r2SCAN meta-GGA gives CmCoSi (Pnma, No. 62) a mass density of 10.89 g/cm³, a signed distance to the hull of all other phases (positive above) of 63 meV/atom, an E_coh of 4.94 eV/atom and a N(E_F) of 0.47 per eV per atom. r2SCAN meta-GGA gives Ba3LaCuAs4 (Cm, No. 8) a mass density of 5.53 g/cm³, a signed distance to the hull of all other phases (positive above) of 232 meV/atom and an E_coh of 3.88 eV/atom. r2SCAN meta-GGA gives VMn2 (P-3m1) a mass density of 6.38 g/cm³, a signed distance to the hull of all other phases (positive above) of 18 meV/atom, an E_coh of 3.85 eV/atom and a N(E_F) of 0.53 per eV per atom. r2SCAN meta-GGA predicts that Os2Si (Cmcm) has a mass density of 17.13 g/cm³, an E_coh of 7.09 eV/atom and a N(E_F) of 0.482 per eV per atom. r2SCAN meta-GGA gives Nb3Mo2C (P2_1/m, No. 11) a mass density of 8.79 g/cm³, a signed distance to the hull of all other phases (positive above) of 67 meV/atom, an E_coh of 6.65 eV/atom and a N(E_F) of 0.49 per eV per atom. r²SCAN+rVV10 predicts that CsBiSe2 (R-3m, No. 166) has a mass density of 6.19 g/cm³, a signed distance to the hull of all other phases (positive above) of -27 meV/atom and an E_coh of 3.11 eV/atom. r2SCAN meta-GGA gives Mn2Fe2Rh2AlB2 (Cmmm, No. 65) a mass density of 7.89 g/cm³, a signed distance to the hull of all other phases (positive above) of 65 meV/atom, an E_coh of 5.23 eV/atom and a N(E_F) of 0.30 per eV per atom. r2SCAN meta-GGA gives Ho3Hf5Os8 (Pm-3m, No. 221) a mass density of 17.03 g/cm³, a signed distance to the hull of all other phases (positive above) of 88 meV/atom and a N(E_F) of 0.31 per eV per atom. r2SCAN meta-GGA gives Ba3YWAs5 (P-62m, No. 189) a mass density of 5.91 g/cm³, a signed distance to the hull of all other phases (positive above) of 230 meV/atom and an E_coh of 4.23 eV/atom. r²SCAN+U gives SrCu3Tc4O12 (Im-3, No. 204) a mass density of 6.71 g/cm³ and a signed distance to the hull of all other phases (positive above) of -12 meV/atom. r²SCAN+rVV10 gives Ni2WO5 (P-1) a mass density of 7.70 g/cm³, a signed distance to the hull of all other phases (positive above) of 42 meV/atom and an E_coh of 5.84 eV/atom. r2SCAN meta-GGA gives SrCa2LaNiFeNb2O12 (Cc, No. 9) a mass density of 5.41 g/cm³, a signed distance to the hull of all other phases (positive above) of 31 meV/atom and an E_coh of 6.19 eV/atom. r²SCAN+rVV10 predicts that TiMn3RuP4 (C2/m, No. 12) has a mass density of 5.71 g/cm³, a signed distance to the hull of all other phases (positive above) of 56 meV/atom, an E_coh of 4.76 eV/atom and a N(E_F) of 0.39 per eV per atom. r²SCAN+rVV10 gives Cu2PSe4F (C2, No. 5) a mass density of 4.40 g/cm³, a signed distance to the hull of all other phases (positive above) of 148 meV/atom, an E_coh of 3.35 eV/atom and a N(E_F) of 0.41 per eV per atom. r2SCAN meta-GGA predicts that Pt3AgO (P2/m, No. 10) has a mass density of 16.15 g/cm³, a signed distance to the hull of all other phases (positive above) of 65 meV/atom, an E_coh of 4.72 eV/atom and a N(E_F) of 0.75 per eV per atom. r²SCAN+rVV10 predicts that Ti2MoAs5 (Cm) has a mass density of 6.80 g/cm³, a signed distance to the hull of all other phases (positive above) of 41 meV/atom, an E_coh of 4.52 eV/atom and a N(E_F) of 0.26 per eV per atom. r2SCAN meta-GGA gives Ni2Pd9AlTe2 (P4/mmm, No. 123) a mass density of 9.86 g/cm³, a signed distance to the hull of all other phases (positive above) of 49 meV/atom, an E_coh of 4.18 eV/atom and a N(E_F) of 0.30 per eV per atom. r2SCAN meta-GGA predicts that MgSc3GeN5 (Cm, No. 8) has a mass density of 4.67 g/cm³, a signed distance to the hull of all other phases (positive above) of 190 meV/atom and an E_coh of 5.57 eV/atom. r²SCAN+U predicts that CdFe2Mo2O10 (P2_1/c, No. 14) has a mass density of 4.93 g/cm³ and a signed distance to the hull of all other phases (positive above) of 61 meV/atom. r2SCAN meta-GGA predicts that β-Ag3VO4 has a mass density of 5.99 g/cm³ and a signed distance to the hull of all other phases (positive above) of 38 meV/atom. r²SCAN+rVV10 gives Ga2Te (R-3m, No. 166) a mass density of 5.14 g/cm³, a signed distance to the hull of all other phases (positive above) of 102 meV/atom and an E_coh of 3.03 eV/atom. r²SCAN+rVV10 gives SnW2Se6 (P-1, No. 2) a mass density of 6.90 g/cm³, a signed distance to the hull of all other phases (positive above) of 52 meV/atom and an E_coh of 4.56 eV/atom. r2SCAN meta-GGA predicts that Mn2Au3Si (Fd-3m) has a mass density of 12.85 g/cm³, a signed distance to the hull of all other phases (positive above) of 208 meV/atom, an E_coh of 3.64 eV/atom and a N(E_F) of 0.43 per eV per atom. r2SCAN meta-GGA gives Sr2ZnGeS5 (P2_1/c, No. 14) a mass density of 3.63 g/cm³, a signed distance to the hull of all other phases (positive above) of 33 meV/atom and an E_coh of 4.09 eV/atom.